Calculations on β-CuCNS (space group P6<sub>3</sub>mc) with HSE yield an a of 3.888 Å, a unit cell dimension c of 10.94 Å, a mass density of 2.819 g/cm3, a mean nearest-neighbour (NN) spacing of 1.476 Å, a smallest first-neighbour distance of sulfur of 1.656 Å and a first-shell S bond distance (max.) of 1.656 Å. As measured, it has a = 3.856, c = 10.97 Å (β, 2H, single crystal, X-ray diffraction). As measured, CuCNS (phase not stated) has a density of 2.846 g/cm³.